DFT results

A vacancy of Ti in tetragonal SrTiO3 [I4/mcm] (charge -3, spin 1/2, about C1 symmetry, nucleus: Sr with 12 O at 2.60 to 3.05 Å, 3.05 Å from the atom with the most spin, mean of 2 alike) was studied in HSE06 (remark: this charge is never the stable one; some of the distortion may be the host's own; the isotropic part lacks core polarization), where its strontium-87 hyperfine tensor eigenvalue closest to zero equals 0.46 MHz, its intermediate-magnitude principal value of the ⁸⁷Sr hyperfine tensor equals 0.99 MHz and its ⁸⁷Sr A-tensor principal value A3 (ordered by increasing magnitude) equals 0.99 MHz.